Compound, Method, Remark, Adsorption free energy in the harmonic approximation at 200 °C and 10 Pa [eV], Adsorption free energy in the harmonic approximation at 300 °C and 10 Pa [eV], Adsorption free energy in the harmonic approximation at 400 °C and 10 Pa [eV]
CH3CH2NHCH3 adsorbed on Ru(0001), optB88-vdW//rev-vdW-DF2, the same calculation in rev-vdW-DF2 missed its lab check on binding energies, -0.14, 0.13, 0.39